Within DFT (LDA), (Ga, Y)-codoped w-AlN with Ga on 4.17% and Y on 4.17% of cation sites (fully relaxed, one Al44Ga2Y2N48 SQS, uniform switching through the layered hexagonal (P6_3/mmc) structure) is found to have a Psp (half the switching charge along c) of 132.4 μC/cm².